Calculated properties

amorphous In-Zn-O with In:Zn = 1:2, Zn atom (bonded to 4 O and 1 H; to 4 O without the defect; 2.12 Å from the defect) at interstitial H (charge -1; as H on metal; nearest metals Zn at 1.6 Å, In at 1.9 Å, Zn at 2.1 Å, Zn at 2.6 Å and Zn at 3.2 Å) by r2SCAN meta-GGA (remark: such values missed their lab check; a learned potential made the glass; usually not the lowest form at this charge) -> quadrupole coupling C_Q of ⁶⁷Zn -19.7 MHz, field-gradient asymmetry η 0.38
an As vacancy near the interface of HfO2 on In-terminated InAs(001), 8.1 Å into the InAs from interface 1, the upper cation-terminated (001) face of InAs against HfO2, at a site bonded to 4 In by HSE06 hybrid DFT (remark: one site in one model; one charge is only metastable; this method missed its lab check; includes rebonding) -> vertical level above valence band of InAs (charge +2 to +1) 0.54 eV, relaxation energy after the vertical transition (charge +2 to +1) 0.76 eV, mass-weighted displacement ΔQ between the charge states (+2/+1) 12.9 amu^½ Å
α-cristobalite SiO₂(101) terminated by 4.9 non-geminal single silanol groups per nm², reaction O-Co(C5H5)* + NH3 → O-Co(NH2)* + CpH (co-reactant's ligand exchange; following O-H* + CoCp2 → O-Co(C5H5)* + CpH; the grafted Co is bonded to one O and one OH of the surface), lateral cell area of 1.63 nm² by r2SCAN+rVV10 (remark: this method missed its lab check on barriers; a spin crossing wasn't calculated; its electronic state is in doubt; the reference surface isn't in its lowest form) -> transition-state energy (relative to the separated reactants) 0.25 eV
hexagonal germanium dioxide, magnesium atom occupying a germanium lattice site, spin magnetic moments of 0 and 1 μB in charge states 0 and -1, respectively, metastable in charge state 0 by HISS (remark: it has rearranged away from the named sites; a lower electronic state was found; such values missed their lab check) -> relaxation energy (charge 0, from the geometry of charge -1) 3.21 eV
CH₃NH(ads) → CH₂NH(ads) + H(ads) on Al/Cu-terminated θ-CuAl₂(101) by harmonic transition-state theory on optB88-vdW//rev-vdW-DF2 (remark: the same calculation in rev-vdW-DF2 missed its lab check on barriers) -> log10 of the forward rate constant in s⁻¹ (200 °C) -0.9, log10 of the forward rate constant in s⁻¹ (300 °C) 1.5, log10 of the forward rate constant in s⁻¹ (400 °C) 3.2, log10 of the backward rate constant in s⁻¹ (300 °C, per site at unit coverages) 5.6
amorphous In-Ga-O with In:Ga = 1:2, O atom (bonded to 2 In and 1 Ga; 3.99 Å from the defect) at an O vacancy (charge +2; the missing O was bonded to 2 In and 1 Ga; nearest metals Ga at 2.0 Å, In at 2.1 Å, In at 2.5 Å, In at 3.0 Å and In at 3.2 Å) by r2SCAN meta-GGA (remark: not checked against measurements; a learned potential made the glass; without the cell's charged background, about 0.2 eV higher per unit of positive charge; with the core hole its sign may differ) -> initial-state O 1s binding-energy shift (relative to its element's mean in the defect-free film) -0.29 eV, initial-state O 1s binding-energy shift (relative to the same atom without the defect) 0.02 eV
gallium arsenide (GaAs) in F4̄3m, No. 216, As-site Se in the core of the 90° As-core Shockley partial, Burgers vector 1/6⟨112⟩, line along ⟨110⟩, glide plane (111), core structure: glide set, with the double-period reconstruction, one defect per 16.0 Å of line by r2SCAN meta-GGA (remark: this method missed its lab check in Si; includes the potential of a charged line, which depends on the cell) -> binding energy to the dislocation (positive if they attract, Fermi level at mid-gap, charge -1 at the core and +1 in the bulk) 0.54 eV, binding energy to the dislocation (positive if they attract, charge +1) -0.10 eV
HfO₂(001) (monoclinic, hydroxylated, 7.6 bridging OH/nm²), band of the O-H stretch of hydrogen-bonded OH bonded to two Hf (the higher in wavenumber of 2 such; one mode per cell) at the reacting site after the step O-H* + MoO2Cl2 → O-MoO2Cl* + HCl, A_cell = 1.1 nm² by r2SCAN+rVV10 (remark: the product may have lower forms) -> mean length of the stretching bonds 0.985 Å, Cartesian force constant between the bond's two atoms (along the bond) 38.6 eV/Å², hydrogen-bond length from H to O 1.85 Å